DFT results

crystal & space group & system & functional & volume [Å³/atom] \\
\hline
ScGaAlN3 & Imm2 & at 2.5 GPa & r2SCAN & 10 \\
tetragonal Mg$_{5}$AgLa & P4/mmm & - & PBEsol & 25 \\
orthorhombic MoMg$_{3}$As$_{4}$ & Pmn2$_{1}$ & - & PBEsol & 26 \\
tetragonal GaZn$_{2}$Zr & I4/mmm & - & r2SCAN & 17 \\
monoclinic ordered In$_{0.25}$Al$_{0.75}$P$_{0.5}$Sb$_{0.5}$ & Cm & (001) plane strained biaxially by +1% & r2SCAN+SOC & 26 \\
Ti3AlC & Pm-3m & - & SCAN+rVV10 & 14 \\
Ga2S2Se & Imm2 & - & BEEF-vdW & 24 \\
monoclinic ordered Cs$_{0.2}$Na$_{0.8}$H & C2/m & - & r2SCAN & 18 \\
Ba2RuN2 & I4/mmm & - & SCAN & 23 \\
Al3GaO4 & P1 & -2.4% uniaxial strain along [001] & r2SCAN & 15 \\
orthorhombic ZnSbTe & Pmn2$_{1}$ & - & PBEsol & 26 \\
cubic RuW$_{2}$Ta & F-43m & - & LDA & 15 \\
tetragonal SrSiAs$_{2}$ & I-42d & - & HSE06 & 25 \\
monoclinic Hg$_{3}$PClI$_{2}$ & Pm & - & r2SCAN & 32 \\
cubic Ni$_{4}$RhTa & F-43m & (001) plane strained biaxially by +1.5% & r2SCAN & 12 \\
tetragonal OsFeMn$_{2}$Si$_{8}$ & I4/mmm & - & PBEsol & 13 \\